Simulation summary

Crystal & Space group & Case & Method & Remark & Energy relative to its best terrace site [eV] \\
\hline
Cu & Fm$\bar{3}$m & B adatom on the (111) surface, ideal (332) stepped surface with 11.7 Å wide terraces and close-packed B steps bearing a triangular microfacet, B at the step every 7.6 Å, bound to 1 Cu at the bottom of the step, 2 Cu of the step edge and 2 terrace Cu & r2SCAN+rVV10 on rescaled PBEsol geometries & not checked against measurements & -0.87 \\